First-principles data

1. non-crystalline In–Ga–Zn oxide with [In]:[Ga]:[Zn] = 2:3:1, Ga atom (bonded to 4 O; 3.93 Å from the defect) at an O vacancy holding one H (charge -1; as H on metal; the missing O was bonded to 2 In and 2 Ga; nearest metals In at 1.6 Å, In at 2.1 Å, Ga at 2.2 Å, Ga at 2.3 Å and Zn at 3.4 Å): r²SCAN (remark: such values missed their lab check; a learned potential made the glass; metals trap two of the electrons, and in HSE06 such forms are almost never as stable as charge +1) quadrupole coupling C_Q of ⁷¹Ga 20.9 MHz, field-gradient asymmetry η 0.43
2. amorphous InGaO_x (In/Ga = 3/1), Ga atom (bonded to 6 O; 3.85 Å from the defect) at interstitial H (charge -1; as H on metal; nearest metals In at 1.8 Å, In at 2.1 Å, In at 2.3 Å, In at 2.8 Å and In at 3.5 Å): LAK on r²SCAN geometries (remark: such values missed their lab check; a learned potential made the glass; usually not the lowest form at this charge) quadrupole coupling C_Q of ⁷¹Ga 11.1 MHz
3. amorphous In-Ga oxide (In:Ga = 1:5), Ga atom (bonded to 4 O; 3.16 Å from the defect) at an O vacancy (charge 0; the missing O was bonded to 2 In and 2 Ga; nearest metals Ga at 1.0 Å, Ga at 2.2 Å, In at 2.2 Å, In at 2.8 Å and Ga at 3.2 Å): HSE06 on r²SCAN geometries (remark: such values missed their lab check; a learned potential made the glass) quadrupole coupling C_Q of ⁷¹Ga 27.6 MHz
4. amorphous InGaO_x (In/Ga = 1/1), Ga atom (bonded to 5 O; 3.99 Å from the defect) at an O vacancy (charge 0; the missing O was bonded to 3 In and 1 Ga; nearest metals In at 1.7 Å, In at 2.0 Å, In at 2.4 Å, Ga at 2.4 Å and Ga at 3.4 Å): HSE06 on r²SCAN geometries (remark: such values missed their lab check; a learned potential made the glass) quadrupole coupling C_Q of ⁷¹Ga -16.4 MHz
5. amorphous In-Ga-Zn oxide (In:Ga:Zn = 1:4:1), Ga atom (bonded to 5 O at 1.86 to 2.04 Å) (the higher in coupling of 2 such), defect-free, quenched sample 4: r²SCAN with semicore states (remark: such values missed their lab check; a learned potential made the glass) quadrupole coupling C_Q of ⁷¹Ga 24.0 MHz
6. amorphous Ga-Zn oxide (Ga:Zn = 2:1), Ga atom (bonded to 4 O; 3.11 Å from the defect) at interstitial H (charge +1; as a hydroxyl; nearest metals Zn at 2.3 Å, Ga at 2.4 Å, Zn at 2.8 Å, Ga at 3.0 Å and Ga at 3.1 Å): r²SCAN (remark: such values missed their lab check; a learned potential made the glass; the sign means little, as η is near 1) quadrupole coupling C_Q of ⁷¹Ga 15.3 MHz, field-gradient asymmetry η 0.97
7. amorphous In-Ga-Zn oxide (In:Ga:Zn = 1:2:1), Ga atom (bonded to 4 O at 1.81 to 1.91 Å), defect-free, quenched sample 6: LAK on r²SCAN geometries (remark: such values missed their lab check; a learned potential made the glass) quadrupole coupling C_Q of ⁷¹Ga 18.4 MHz
8. amorphous GaZnO_x (Ga/Zn = 1/1), Ga atom (bonded to 4 O; 3.78 Å from the defect) at an O vacancy holding two H (charge 0; as two H on metals; the missing O was bonded to 2 Ga and 1 Zn; nearest metals Ga at 1.7 Å, Ga at 2.0 Å, Zn at 2.4 Å, Zn at 3.0 Å and Zn at 3.3 Å): LAK on r²SCAN geometries (remark: such values missed their lab check; a learned potential made the glass; the sign means little, as η is near 1) quadrupole coupling C_Q of ⁷¹Ga 12.9 MHz
9. amorphous In-Ga oxide (In:Ga = 1:2), Ga atom (neighbours O at 1.85, 1.87, 1.87 and 1.90 Å; nearest metal Ga at 3.09 Å; 2.34 Å from the defect) at an O vacancy (charge +2; the missing O was bonded to 1 In and 2 Ga; nearest metals Ga at 2.0 Å, Ga at 2.3 Å, In at 2.5 Å, Ga at 2.9 Å and Ga at 3.1 Å): r²SCAN (remark: such values missed their lab check; a learned potential made the glass) quadrupole coupling C_Q of ⁷¹Ga 34.4 MHz, field-gradient asymmetry η 0.12
10. amorphous Ga-Zn oxide (Ga:Zn = 1:2), Ga atom (bonded to 4 O; 3.90 Å from the defect) at an O vacancy holding one H (charge -1; as H on metal; the missing O was bonded to 1 Ga and 2 Zn; nearest metals Zn at 1.3 Å, Zn at 2.0 Å, Ga at 2.7 Å, Ga at 3.2 Å and Ga at 3.4 Å): HSE06 on r²SCAN geometries (remark: such values missed their lab check; a learned potential made the glass; metals trap two of the electrons, and in HSE06 such forms are almost never as stable as charge +1) quadrupole coupling C_Q of ⁷¹Ga 10.7 MHz
11. amorphous GaZnO_x (Ga/Zn = 5/1), Ga atom (bonded to 5 O at 1.85 to 2.05 Å), melt-quench model no. 5, without defects: r²SCAN with semicore states (remark: such values missed their lab check; a learned potential made the glass) quadrupole coupling C_Q of ⁷¹Ga -19.2 MHz
12. Ga2O3 in the amorphous state, Ga atom (bonded to 5 O; 3.87 Å from the defect) at interstitial H (charge -1; as a hydroxyl; nearest metals Ga at 2.4 Å, Ga at 2.5 Å, Ga at 2.7 Å, Ga at 2.9 Å and Ga at 3.2 Å): r²SCAN (remark: such values missed their lab check; a learned potential made the glass; metals trap two of the electrons; includes a lasting rearrangement of the glass) quadrupole coupling C_Q of ⁷¹Ga 16.0 MHz, field-gradient asymmetry η 0.36
13. amorphous InGaO_x (In/Ga = 2/1), Ga atom (bonded to 4 O at 1.83 to 1.89 Å), melt-quench model no. 7, without defects: LAK on r²SCAN geometries (remark: such values missed their lab check; a learned potential made the glass; the sign means little, as η is near 1) quadrupole coupling C_Q of ⁷¹Ga 13.5 MHz
14. non-crystalline In–Ga–Zn oxide with [In]:[Ga]:[Zn] = 1:3:6, Ga atom (bonded to 5 O; 3.61 Å from the defect) at an O vacancy holding two H (charge 0; as two H on metals; the missing O was bonded to 2 Ga and 1 Zn; nearest metals Ga at 1.8 Å, Ga at 1.9 Å, Zn at 2.5 Å, Ga at 2.6 Å and Zn at 3.2 Å): LAK on r²SCAN geometries (remark: such values missed their lab check; a learned potential made the glass) quadrupole coupling C_Q of ⁷¹Ga -16.0 MHz
15. non-crystalline In–Ga–Zn oxide with [In]:[Ga]:[Zn] = 3:2:1, Ga atom (bonded to 4 O; 3.51 Å from the defect) at interstitial H (charge +1; as a hydroxyl; nearest metals Zn at 2.4 Å, In at 2.6 Å, Zn at 2.8 Å, Ga at 3.2 Å and Ga at 3.4 Å): HSE06 on r²SCAN geometries (remark: such values missed their lab check; a learned potential made the glass) quadrupole coupling C_Q of ⁷¹Ga 23.4 MHz
16. amorphous InGaZnO4 generated with a cooling rate of 3 K/ps, Ga atom (bonded to 4 O; 3.95 Å from the defect) at an O vacancy holding one H (charge +1; as H on metal; the missing O was bonded to 1 In, 1 Ga and 1 Zn; nearest metals Zn at 1.8 Å, In at 2.0 Å, Ga at 2.5 Å, Ga at 3.3 Å and In at 3.7 Å): HSE06 on r²SCAN geometries (remark: such values missed their lab check; a learned potential made the glass) quadrupole coupling C_Q of ⁷¹Ga -22.0 MHz